When Zn at the Σ5 symmetric tilt grain boundary on the (310) plane with [001] tilt axis in fcc Cu (A = 0.81 nm² per solute) is calculated with DFT (r2SCAN) (remark: not checked against measurements), the solute segregation energy at the fracture surface, lowest-energy site of both surfaces, relative to a substitutional site in bulk Cu (negative means attraction to the surface) is -0.34 eV.